Calculated properties

DFT (PBEsol) run on Al3Sc (scandium trialuminide) [Pm-3m, cubic], L12 structure, equal triaxial tension finished: σ_hyd (tensile, mean linear strain 0.8%) = 2.07 GPa, σ_hyd (tensile, mean linear strain 2%) = 4.82 GPa, σ_hyd (tensile, mean linear strain 4%) = 8.45 GPa, σ_hyd (tensile, mean linear strain 6%) = 11.1 GPa, σ_hyd (tensile, mean linear strain 8%) = 12.9 GPa, σ_hyd (tensile, mean linear strain 10%) = 14.1 GPa
DFT (r2SCAN) run on OsAl [Pm-3m, cubic], freestanding [111]-oriented nanowire, 0.81 nm in diameter,, longitudinal transport at 300 K, one 20-atom Al10Os10 unit per period (remark: not checked against measurements; partly reconstructed from the ideal cut; magnetic here, unlike the bulk, perhaps spuriously; functionals differ widely on its moments; another spin state competes; another spin state is nearly tied, and may conduct very differently) finished: ballistic conductance at E − EF = -0.2 eV = 4.70 G₀, ballistic conductance at E − EF = -0.1 eV = 3.92 G₀, ballistic conductance at E − EF = +0.1 eV = 4.29 G₀, ballistic conductance at E − EF = +0.2 eV = 3.50 G₀
r²SCAN molecular dynamics run on HfO2, recoiling O atom, monoclinic baddeleyite structure, axes a < b < c, β = 99°, bonded to 3 Hf, 192-atom cell at 0 K, kicked about 3° off [100], 34° from pointing at a bonded neighbour, on a line that passes 1.1 Å from the O atom 2.8 Å ahead (remark: this method missed its lab check in oxides; from the kinematics of one head-on collision with a free atom) finished: minimum incident H ion energy to transfer the threshold displacement energy (any surviving defect) = 117 eV, minimum incident He ion energy to transfer the threshold displacement energy (any surviving defect) = 40.6 eV, minimum incident B ion energy to transfer the threshold displacement energy (any surviving defect) = 27.0 eV, minimum incident F ion energy to transfer the threshold displacement energy (any surviving defect) = 26.2 eV, minimum incident Ar ion energy to transfer the threshold displacement energy (any surviving defect) = 31.8 eV, minimum incident As ion energy to transfer the threshold displacement energy (any surviving defect) = 44.8 eV
r²SCAN with a full core hole run on non-crystalline Ga-Zn oxide of metal composition Ga:Zn = 1:2, O atom (neighbours Ga at 1.85 Å (which has 4 O), Zn at 1.97 Å (4 O), Zn at 2.02 Å (4 O), Zn at 2.12 Å (5 O)), sample 6, generated by quenching, no defect introduced, smeared by 1 eV, energy axis anchored to the peak position measured for ZnO (remark: such values missed their lab check; a learned potential made the glass) finished: E_onset (O K-edge, σ = 0.25 Mb) = 532.09 eV, intensity-weighted mean energy of the O K-edge absorption (528–548 eV) = 538.82 eV, O K-edge XAS peak position (1st of 3 peaks) = 535.2 eV, O K-edge photoabsorption peak location (no. 2 of 3) = 538.6 eV, position of the 3rd of 3 oxygen K-edge X-ray absorption peaks = 541.0 eV